First-principles data

formula & space group & method & remark & result \\
\hline
orthorhombic Ca₂CmO₄ & Pbam, no. 55 & r2SCAN & - & electron density of states mass 3.7 m_e; effective density of conduction states at 300 K 1.8e+20 per cm³; distance to the next conduction band of its spin 0.19 eV; hole mass 3.0 m_e; hole density of states mass 6.6 m_e; effective density of valence states at 300 K 4.2e+20 per cm³ \\
trigonal RbTbSnBr₆ & P312, no. 149 & HSE06 & 4f levels left out & theoretical band gap 4.21 eV \\
monoclinic Ac₅Ru₂O₁₂ & C2/m, no. 12 & r2SCAN & - & mean electron effective mass 17.00 m_e \\
orthorhombic CsIrNbO₆ & Imma, no. 74 & r2SCAN & - & formation energy -1.84 eV/atom \\
BaCa2Sn & Cmcm & r2SCAN & - & bulk modulus 22 GPa \\
Mg6PtAg2 & P-3m1 & r2SCAN & - & volume 18.6 Å³/atom \\
orthorhombic RuIr₃Ga₄ & Pmmm, no. 47 & r2SCAN & - & mean interband ε2 from 800 to 2500 nm 15 \\
Tl3Y2USe6 & C2/m & r²SCAN+rVV10 & - & net magnetic moment 0.00 μB/atom \\
monoclinic Ca₅GaCl₅ & C2/m, no. 12 & r²SCAN+rVV10 & - & nearest neighbours (Ca–Ga) 2.80 Å; nearest neighbours (Ca–Cl) 2.86 Å \\
tetragonal Ba₈AgAu₅ & I-4, no. 82 & r2SCAN & - & field gradient Vzz (Ag) -6.57 ×10²¹ V/m²; field gradient's asymmetry (Ag) 0.00 \\
monoclinic Ba₃Cr₂O₈ & C2, no. 5 & r²SCAN+U & - & magnetisation 0.11 T \\
Y6NiSe5 & C2/m & r2SCAN & - & colour CIELAB (L*) 57; colour CIELAB (a*) 2; colour CIELAB (b*) 2; colour CIELAB (C*) 3 \\